Crystal & Theory & Remark & Surface exchange barrier [eV] \\
\hline
a single Co adatom on Cu(100) with Al in a quarter of its top layer & r²SCAN+rVV10 & not checked against measurements; a lower route may have been missed; the added element's arrangement is assumed & 0.961 \\